Calculated properties

hybrid DFT (HSE06) predicts that AuGd$_{3}$In$_{3}$Pt$_{2}$ [P-62m] has a calculated band gap of 0.00 eV.

HLE17 predicts that Bi$_{2}$S$_{7}$Sr$_{2}$ [Imma] (under 8 GPa) has a calculated band gap of 0.00 eV.

hybrid DFT (HSE06) gives BaO$_{8}$Zn$_{7}$ [P3m1] a calculated band gap of 2.47 eV.

evGW0@PBEsol predicts that Al$_{4}$CO$_{4}$ [Cmc2$_{1}$] ((001) in-plane biaxial strain of +1%) has a calculated band gap of 5.98 eV.